Simulation summary

a free-standing (111) film of 3 cation layers cut from polar orthorhombic (Pca21) HfO2, polar axis c, with 4 × (O replaced by 2 F) on each face per 45 Å² cell, faces named by its polarization as cut; r2SCAN on r2SCAN+rVV10 geometries (remark: not checked against measurements; the film left that phase as it relaxed, and what it became depends on the search); slab excess energy over the bulk crystal and isolated HF and H2O at 0 K, divided by the combined area of both faces: -1.100 J/m²; E_rel w.r.t. bulk monoclinic P21/c, HF(g) and H2O(g) at 0 K: -452.5 meV per cation; reaction energy relative to the bare film per O replaced by 2 F, consuming HF and releasing H2O (negative if favorable): -1.772 eV; vacuum level difference between the polar faces (positive minus negative): 0.42 eV
free-standing (100) slab of cubic (Fm-3m) ZrO2 with 4 cation layers, bare surfaces; PBEsol in Quantum ESPRESSO on r2SCAN+rVV10 geometries (remark: not checked against measurements; the film left that phase as it relaxed, and what it became depends on the search); surface excess energy per unit area relative to the parent crystal, averaged over both sides: 1.188 J/m²
m-Hf0.5Zr0.5O2 (001) slab in vacuum (P21/c, 4 cation layers), alternating Hf and Zr planes, in-plane lattice parameters relaxed, as-cut areas used, clean surfaces; HSE06 on r2SCAN+rVV10 geometries (remark: not checked against measurements; the film left that phase as it relaxed, and what it became depends on the search); surface excess energy per unit area relative to the parent crystal, averaged over both sides: 0.933 J/m²; E_rel (reference: bulk monoclinic P21/c): 387.5 meV per cation; abs(E_vac(top face) − E_vac(bottom face)): 0.00 eV